Calculated properties

We ran r²SCAN+rVV10 on Cs4AgCl5 (Amm2, no. 38) and found that its E_form is -2.0 eV/atom.